Cl14 Mg9 S8 (space group P-1)
functional: r²SCAN
stabilisation energy of the self-trapped hole relative to the delocalised hole: 1.15 eV
depth of the in-gap state of the self-trapped hole: 1.98 eV

(100)-oriented Nd1 Os1 Si3 surface (space group I4mm)
functional: r²SCAN
work function Φ: 4.2 eV

Al2 Mn1 Si1 (space group P63/mmc)
functional: r²SCAN
V/N: 14 A^3/atom

tetragonal Mo2N, neutral missing N atom (v_{N})
functional: r2SCAN with the RPA's correction
formation energy of a neutral N vacancy including the random phase approximation correction: 0.39 eV

(131)-oriented C6 Mg1 Ta3 Zr2 surface (space group C2/m)
functional: r²SCAN
remark: on (131), next to C and Zr
r2SCAN H2(g) dissociative chemisorption barrier: 0.33 eV
r2SCAN H2* dissociation barrier: 0.50 eV
r²SCAN transition state energy for dissociative chemisorption of H2: 0.33 eV
E_FS(H2 dissociation, adjacent fragments, r²SCAN): 0.10 eV

(11-1)-oriented Dy2 Ru2 Sn1 surface (space group C2/c)
functional: r²SCAN
remark: on (11−1), next to Dy and Ru
r2SCAN N2* dissociation barrier: 1.08 eV
r²SCAN transition state energy for dissociative chemisorption of N2: -0.71 eV
E_FS(N2 dissociation, adjacent fragments, r²SCAN): -2.18 eV

Co3 Ge2 (space group Pnma)
functional: RPBE
remark: on (001)
RPBE potential of zero charge U_PZC: 0.03 V
C_dl (RPBE): 16.0 μF/cm²

Hg1 O6 V2 (space group C2/m)
functional: G0W0@r2SCAN
quasi-particle gap from single-shot GW: 3.43 eV

Ca1 Ga3 Nd1 O7 (space group P21)
functional: HSE
remark: 4f moments left out
net spin moment: 0.0 μB/atom

Ni2 O12 Pd5 (space group P2/m)
functional: r2SCAN+U
D_calc: 6.22 g/cm³
energy relative to competing phases: 56 meV/atom

(010)-oriented N11 O7 Sc1 Ti4 Zn12 Zr1 surface (space group Pc), slab: large
functional: RPBE
C adsorption energy (RPBE): 3.57 eV

Bi3 O1 Tl5 (space group I4/mcm)
functional: r2SCAN+rVV10
net spin moment: 0.0 μB/atom

Zn2PtO4 (space group Cm)
functional: HSE
theoretical lowest direct bandgap: 2.95 eV
theoretical electronic band gap E_g with SOC included: 2.88 eV

B24 Mg4 Na1 Ta9 Zn2 (space group P6/mmm)
functional: r²SCAN
B_0: 86 GPa

Cr3 O12 Sc2 (space group Pbcn)
functional: r2SCAN+rVV10
net spin moment: 0.0 μB/atom

Nb12 Se25 Ti1 (space group Pm)
functional: r2SCAN+rVV10
exfoliation energy: 6.9 meV/Å^2